compound; system; theory; remark; activation barrier (from the adsorbed state) [eV]; transition-state energy (relative to the separated reactants) [eV]; reaction energy (from the separated reactants to the adsorbed products) [eV]; reaction energy (from the separated reactants to the separated products) [eV]; desorption energy of the gaseous product [eV]
methyl-terminated amorphous SiO2 (model SiOCH, 2.8 Si-CH3 nm⁻² and 1.4 OH nm⁻²) with MoOF4 chemisorbed via O-H* + MoOF4 → O-MoOF3* + HF; reaction MoOF3* + H2 → MoHOF2* + HF, 1.45 nm² supercell; optB88-vdW//r2SCAN+rVV10; "not checked against measurements; one patch of a glass that a learned potential made; the reference surface relaxed to a lower form; the slab may have a lower form"; 1.57; 1.46; 0.69; 1.30; 0.61